DFT results

- bare rutile TiO2(110), ordered monolayer of the amine C18H39N (R-NH2 → RNH2*, R = octadecyl), 2.61 molecules per nm², 1 per cell: optB88-vdW on rev-vdW-DF2 geometries (remark: not checked against measurements; sensitive to the slab's thickness) reaction energy per molecule (from the uncoated surface and the gas, negative if favourable) -3.51 eV
- bare Ir(111), ordered monolayer of the alcohol C10H5F17O (R-OH → RO* + ½ H2, R = 1H,1H,2H,2H-perfluorodecyl), 2.24 molecules per nm², 1 per cell: optB88-vdW on rev-vdW-DF2 geometries (remark: not checked against measurements; a thicker slab probably binds a little more strongly) reaction energy per molecule (from the uncoated surface and the gas, negative if favourable) -1.04 eV